[r²SCAN] Al7Mg2Ca3 (C2/m, No. 12), substitutional Ga on the Al site (6-fold site), site fraction 1/21: substitution energy = -0.13 eV
[HSE06] PdPt9Ti2 (P4/mmm, No. 123), substitutional Cu on the Pt site (site 3 of 4), site fraction 1/18: substitution energy = 0.45 eV